First-principles data

- aqueous-phase ligand exchange equilibrium [Ga(C6H5N3)(H2O)5]³⁺ + C6H5N3 ⇄ [Ga(C6H5N3)2(H2O)4]³⁺ + H2O, ligand, in any protonation state: benzotriazole: ωB97M-V/C-PCM//B3LYP-D4 with no outer waters (remark: the same calculation in ωB97M-V/SMD missed its lab check) log K for binding at 25 °C 4.9
- clean Re(0001), N atom (in C2H6N; bonded to 2 C, and to 2 Re of the surface) of the adsorbed product of the step SiMe3(NMe2) → SiMe3* + NMe2*, adsorbate coverage of 0.95 per nm²: PBEsol ΔSCF on r2SCAN+rVV10 geometries (remark: its lab check passed, but had no case like this; the product may have lower forms) BE(N 1s) relative to the Fermi edge with single-line experimental calibration 398.72 eV
- cubic rhodium metal (space group Fm-3m), (111) cleavage with H occupying interstitial sites on the fracture plane, 5.33 H atoms/nm² (1 per 3 primitive in-plane cells), charge-neutral supercell, cleavage plane between atomic layers 2.19 Å apart, H in the crystal prior to cleavage: r2SCAN (remark: r2SCAN probably overstates the clean faces' magnetism) partial charge on hydrogen from Bader analysis -0.08 e, nearest H–Rh separation 1.94 Å, expansion perpendicular to the sheet 0.07 Å
- Si3Ge (P-4m2) with Ti on 2.08% of the Si sites (7.5×10²⁰ cm⁻³), ordered alloy, periodic array of neutral dopants, site beside 2 Si and 2 Ge, at the undoped r2SCAN lattice, no spin-orbit coupling: TASK on r2SCAN geometries (remark: the same calculation in HSE06 missed its lab check) calculated doped-minus-undoped band gap difference using the host-like band edges 0.190 eV
- hydroxylated anatase-phase TiO2 (001), terminal OH site density 4.7 per nm², reaction O-H* + Ti(C5Me5)(OMe)3 → O-Ti(OMe)3* + C5Me5H (first ligand exchange), surface cell area 1.28 nm²: ωB97M-V//r2SCAN+rVV10 (remark: not checked against measurements) adsorption energy before reaction (negative if bound) -1.35 eV, reaction energy with both reactants and products at infinite separation -0.61 eV, energy of reaction from isolated reactants to isolated products, at the best site identified -1.35 eV, reaction energy excluding product desorption (separated reactants to adsorbed products) -0.54 eV, E_des of the gaseous product -0.07 eV
- bare Si0.5Ge0.5(100), with buckled dimers (p(2×2)), one impact of a neutral 50 eV Ar atom, incident along the normal, on a line that passes 0.80 Å from Ge at the top and 1.81 Å from Ge 1.5 Å below the top, slab at 0 K, at the moment of the greatest force on the projectile: RPBE on r2SCAN geometries (remark: not checked against measurements; one trajectory, not a mean) relative potential energy (reference: substrate at rest, projectile far from the surface) 22.14 eV
- bare monoclinic HfO2(-111), surface Hf atom (bonded to 6 O, and to S of the adsorbate; 1.3 Å below the adsorbate-free surface's top heavy atom) beside reacted MeSH (split into CH3S (on Hf) and H (on O)), coverage 0.76 per nm²: r2SCAN ΔSCF on r2SCAN+rVV10 geometries (remark: its lab check passed, but had no case like this; its calibration, in a metal, may not carry over; other products may be lower; less sure for a transition metal in a compound) Hf 4f7/2 binding energy (referenced to the vacuum level of the adsorbate-free surface, calibrated to one measured line) 21.44 eV
- oxygen vacancy (V_O) in amorphous indium zinc oxide with In:Zn = 1:2, simulation cell of 156 atoms, sample ID 1: DD-PBE0 + transition-state theory with r2SCAN prefactors (remark: a learned potential made the glass; not checked against measurements) log₁₀ D_q (cm² s⁻¹), q = +2, at 100 °C -19.1, log₁₀ D_q (cm² s⁻¹), q = +2, at 200 °C -15.3